Computed values

r²SCAN predicts that Y2O3 (yttrium sesquioxide) in #11 has a ΔE(VB1–VB2) of 0.29 eV.